DFT results

Within SevenNet-l3i5 (machine-learned potential), Cd4CF4 (I4/mmm) (remark: without LO-TO splitting) is found to have a maximum zone-center phonon frequency (no LO-TO splitting) of 427 cm-1.
Within DFT (PBEsol), a freestanding sheet of tungsten(IV) selenide is found to have an average in-plane Young's modulus of the sheet of 125.7 N/m.